DFT results

Crystal	Method	Remark	Result
reaction Ti(CH3CH(CH3)O)4* + H* → Ti(CH3CH(CH3)O)3* + CH3CH(CH3)OH* on Si-terminated C54-TiSi2(111)	rev-vdW-DF2	the saddle is only one stage's, and another may be higher; DFT didn't follow the whole path	Ti-O bond length in the transition state (breaking bond) 1.95 Å; O-H bond length in the transition state (forming bond) 1.43 Å; abs(ν_imag) at the TS, rigid slab 1105 1/cm; net Bader charge of the adsorbate at the transition state -0.46 e; ZPE difference between transition state and initial state -0.09 eV
reaction Ti(CH3CH(CH3)O)(CH3C(CH3)O)* → Ti(CH3CH(CH3)O)* + CH3C(CH3)O* on Al-terminated Al3Ti(110)	rev-vdW-DF2	the saddle has no imaginary mode on a rigid slab	Ti-O bond length in the transition state (breaking bond) 3.87 Å; ZPE difference between transition state and initial state 0.00 eV
reaction Ti(CH3CH(CH3)O)4* + H* → Ti(CH3CH(CH3)O)3* + CH3CH(CH3)OH* on N/Ti-terminated TiN(100)	rev-vdW-DF2	the saddle is only one stage's, and another may be higher; DFT didn't follow the whole path	Ti-O bond length in the transition state (breaking bond) 3.91 Å; O-H bond length in the transition state (forming bond) 0.99 Å; abs(ν_imag) at the TS, rigid slab 55 1/cm; net Bader charge of the adsorbate at the transition state -0.38 e; ZPE difference between transition state and initial state 0.13 eV